Task: estimate the AM05 result for MgP4 in P21/c.
Answer: formation energy per atom -0.31 eV/atom